compound; system; method; remark; result
gallium nitride GaN; diffusion of interstitial nickel, path: the lowest for long-range travel within one plane, charge 0; HSE; not checked against measurements; "ΔP_min, lowest principal value of the transition-state elastic dipole tensor less the orientational average of the ground-state one (P > 0 for expansion) -3.9 eV; ΔP2 (ΔP1 ≤ ΔP2 ≤ ΔP3), principal values of the saddle-point elastic dipole minus the orientation-averaged ground-state dipole, positive = expansive -0.1 eV; highest principal value of the activation elastic dipole tensor (saddle point minus orientation-averaged ground state, positive for expansion) 5.1 eV"
dissociative electron capture by gaseous RhH(CO) to give Rh(CO) + H⁻; -; PBE0-D3(BJ)//ωB97X-D3(BJ); not checked against measurements; thermodynamic threshold energy at 0 K 2.12 eV